Compound & System & Theory & Remark & Average Bader atomic charge before the modification, for lifted surface Si bonded to 3 of the added F [e] & Average Bader charge after modification on lifted surface Si bonded to 3 added F [e] & Si–Si distance prior to modification, averaged over the intact back bonds of a lifted surface Si that ends up bound to 3 added F [Å] & ⟨d_Si–Si⟩ of intact back bonds on the modified surface (lifted surface Si bearing 3 added F) [Å] \\
\hline
HF-covered Si(110):H (one H atop each top-layer Si atom, 2.4 adsorbed HF per nm²) & periodic surface cell, 1.25 nm² in area & r2SCAN+rVV10 & a rebuilt layer, which a real surface needn't reach & 0.67 & 2.13 & 2.344 & 2.338 \\